First-principles data

Ta(NMe2)5 adsorbed on Si(100)-(2×1), with one F on each dimer atom, coverage 0.85 per nm², reacted: split into TaC8H24N4F (with F from the surface, unbound) and C2H6N (on Si), 1 Ta-N bond opened by rev-vdW-DF2//r2SCAN+rVV10 (remark: not checked against measurements; other products may be lower) -> reaction energy for chemisorption from the gas, with reaction at the surface (negative = exothermic) -1.43 eV
hexafluoroacetylacetone (enol) adsorbed on β-Si3N4(0001) with 6.0 NH2 and 6.0 NH per nm², coverage 0.67 per nm², reacted: split into C5HO2F6 (unbound) and H (on N), 1 O-H bond opened by RPBE-D3//r2SCAN+rVV10 (remark: not checked against measurements; other products may be lower) -> reaction energy for chemisorption from the gas, with reaction at the surface (negative = exothermic) -1.27 eV
Zr(NMe2)4 adsorbed on amorphous Al2O3 with 7.2 OH per nm², coverage 0.45 per nm², reacted: ZrC8H25N4 (with H from the surface, on O) by RPBE-D3//r2SCAN+rVV10 (remark: not checked against measurements; one small patch, and a learned potential made the glass; the surface is metastable, as it has a lower form; other products may be lower) -> reaction energy for chemisorption from the gas, with reaction at the surface (negative = exothermic) -2.49 eV
Sn(NMe2)4 adsorbed on bare Ru(0001), coverage 0.99 per nm², reacted: split into SnC6H18N3 (on Ru) and C2H6N (on Ru), 1 Sn-N bond opened by rev-vdW-DF2 (remark: the same calculation in r2SCAN+rVV10 missed its lab check; other products may be lower) -> reaction energy for chemisorption from the gas, with reaction at the surface (negative = exothermic) -4.94 eV
SiCl4 on non-hydrogen-terminated diamond(100)(2×1) with symmetric dimer rows, coverage 0.99 per nm², reacted: split into SiCl3 (on C) and Cl (on C), 1 Si-Cl bond opened by rev-vdW-DF2//r2SCAN+rVV10 (remark: the same calculation in r2SCAN+rVV10 missed its lab check; other products may be lower) -> reaction energy for chemisorption from the gas, with reaction at the surface (negative = exothermic) -1.93 eV
ClF3 on TiN(111) terminated by a complete O layer in the following N positions, with H on one third of the O, coverage 1.08 per nm², reacted: split into Cl (on Ti), 2 × F (on Ti) and HF (with H from the surface, unbound), 3 Cl-F bonds opened by vdW-DF2 (remark: not checked against measurements; an idealized termination) -> reaction energy for chemisorption from the gas, with reaction at the surface (negative = exothermic) -11.03 eV
O2 on α-cristobalite SiO2(101) with 2.4 trimethylsiloxy and 2.4 OH groups per nm², coverage 0.61 per nm², reacted: CH3O2 (with CH3 from the surface, on Si) by rev-vdW-DF2//r2SCAN+rVV10 (remark: not checked against measurements; one of several forms of this termination; other products may be lower) -> reaction energy for chemisorption from the gas, with reaction at the surface (negative = exothermic) -2.09 eV
CH2 adsorbate on non-crystalline HfO2 with an areal density of 6.7 OH groups per nm², coverage 0.84 per nm², reacted: CH3 (with H from the surface, on O) by HSE06-D3//r2SCAN+rVV10 (remark: not checked against measurements; one small patch, and a learned potential made the glass; other products may be lower) -> reaction energy for chemisorption from the gas, with reaction at the surface (negative = exothermic) -4.05 eV
HBr adsorbed on chlorinated rutile TiO2(110), with 2.6 terminal Cl and 2.6 bridging Cl per nm², coverage 0.87 per nm², reacted: split into Br (on Ti) and H (on O), 1 Br-H bond opened by HSE06-D3//r2SCAN+rVV10 (remark: not checked against measurements; depends on the slab's thickness; other products may be lower) -> reaction energy for chemisorption from the gas, with reaction at the surface (negative = exothermic) -1.25 eV
CF2 adsorbed at the fluorinated (10-10) face of wurtzite ZnO, 11.9 F per square nanometre, coverage 0.75 per nm², reacted: split into CF (on O and Zn) and F (on Zn), 1 C-F bond opened by ωB97M-V//r2SCAN+rVV10 (remark: not checked against measurements; the surface is metastable, as it has a lower form; other products may be lower) -> reaction energy for chemisorption from the gas, with reaction at the surface (negative = exothermic) -2.25 eV
Cl2 adsorbed on the clean GaN(10-10) surface, coverage 1.01 per nm², reacted: split into Cl (on N) and Cl (on Ga), 1 Cl-Cl bond opened by ωB97M-V//r2SCAN+rVV10 (remark: not checked against measurements; other products may be lower) -> reaction energy for chemisorption from the gas, with reaction at the surface (negative = exothermic) -3.26 eV
B2H6 adsorbed on clean cubic TaN(100) (distorted), coverage 0.65 per nm², reacted: 1 of its B on 1 N and 1 Ta, 2 of its H on 1 Ta, 1 of its B on 1 Ta, rearranged, and in the adsorbate 1 B-H bond opened by r2SCAN+rVV10 (remark: this method missed its lab check; the thin slab distorts; the surface is metastable, as it has a lower form; other products may be lower) -> reaction energy for chemisorption from the gas, with reaction at the surface (negative = exothermic) -1.91 eV
Si0.5Ge0.5(100)-(2×1) with Cl-capped dimers (one Cl per dimer atom) and adsorbed NF3, coverage 0.82 per nm², reacted: split into NF (on Ge and Si), F (on Si) and F (on Ge), 2 F-N bonds opened by r2SCAN+rVV10 (remark: not checked against measurements; one random arrangement of the alloy; other products may be lower) -> reaction energy for chemisorption from the gas, with reaction at the surface (negative = exothermic) -5.18 eV
acetylacetone (enol) adsorbed on hydroxylated β-Ga2O3(010), with 5.8 terminal OH and 5.8 bridging OH per nm², coverage 0.73 per nm², reacted: split into C5H7O2 (on Ga) and H (on O), 1 O-H bond opened by rev-vdW-DF2//r2SCAN+rVV10 (remark: not checked against measurements; other products may be lower) -> reaction energy for chemisorption from the gas, with reaction at the surface (negative = exothermic) -0.97 eV
Zr(NMe2)4 adsorbed on hydroxylated rutile SnO2(110), with 4.7 terminal OH and 4.7 bridging OH per nm², coverage 0.78 per nm², reacted: ZrC8H26N4 (with H2 from the surface, on O) by HSE06-D3//r2SCAN+rVV10 (remark: not checked against measurements; depends on the slab's thickness; other products may be lower) -> reaction energy for chemisorption from the gas, with reaction at the surface (negative = exothermic) -3.46 eV
CF3COOH adsorbed on hydroxylated monoclinic ZrO2(-111) with 4.5 × 10¹⁴ bridging OH per cm², coverage 0.75 per nm², reacted: split into C2O2F3 (on Zr) and H (on O), 1 O-H bond opened by RPBE-D3//r2SCAN+rVV10 (remark: not checked against measurements; other products may be lower) -> reaction energy for chemisorption from the gas, with reaction at the surface (negative = exothermic) -1.64 eV